DFT results

Zn2GaSbO6 in R3, No. 146, temperature: 300, bands: hse06, carriers: electrons, doping: 19
functional: AMSET (r2SCAN's bands fitted to HSE06's, with spin-orbit coupling)
μ_n at room temperature from AMSET: 193 cm²/(V s)
μ_e (AMSET, 300 K, second-best axis): 194 cm²/(V s)
relative contribution of polar optical phonons to electron scattering in the pure crystal at room temperature: 96 %
intrinsic electron–polar-phonon scattering rate at room temperature: 33.2 per ps
AMSET-calculated mobility at room temperature for an electron concentration of 10¹⁹ cm⁻³: 165 cm²/(V s)
electron conductivity σ_n at room temperature (10¹⁹ electrons/cm³, AMSET): 265 S/cm

TlSe-type TlInS2, temperature: 300, bands: hse06, carriers: electrons, doping: 19
functional: AMSET without the carriers' screening of phonons (r2SCAN's bands fitted to HSE06's, with spin-orbit coupling)
μ_n at room temperature from AMSET: 24 cm²/(V s)
μ_e (AMSET, 300 K, second-best axis): 17 cm²/(V s)
relative contribution of polar optical phonons to electron scattering in the pure crystal at room temperature: 99 %
intrinsic electron–polar-phonon scattering rate at room temperature: 180.7 per ps
AMSET-calculated mobility at room temperature for an electron concentration of 10¹⁹ cm⁻³: 22 cm²/(V s)
electron conductivity σ_n at room temperature (10¹⁹ electrons/cm³, AMSET): 35 S/cm
measured: TlInS2 (C2/c): electron mobility 68 cm²/(V s)